SiCl2I adspecies on the Si termination of tetragonal WSi2(112) | rev-vdW-DF2 | shortest Si-Si bond length at the adsorbate/surface interface: 2.34 Å | longest Cl–Si bond in the adsorbed species: 2.08 Å | d_Si–I of the adsorbed species: 2.48 Å
SiClF2(ads) on NiSi(111) with Ni/Si termination | rev-vdW-DF2 | shortest Si-Si bond length at the adsorbate/surface interface: 2.34 Å | d_F–Si of the adsorbed species: 1.60 Å | d_Si–Cl of the adsorbed species: 2.06 Å
SiH3 on Si-terminated C54-TiSi2(111) | rev-vdW-DF2 | shortest Si-Si bond length at the adsorbate/surface interface: 2.30 Å | shortest interfacial Si–Ti bond, adsorbate Si to surface Ti: 2.87 Å | shortest interfacial H–Ti bond, adsorbate H to surface Ti: 1.99 Å | longest Si–H bond in the adsorbed species: 1.56 Å
SiHF2 adsorbed on Si-terminated PtSi(011) (axes b < a < c) | rev-vdW-DF2 | shortest Si-Si bond length at the adsorbate/surface interface: 2.34 Å | d_F–Si of the adsorbed species: 1.60 Å | d_Si–H of the adsorbed species: 1.49 Å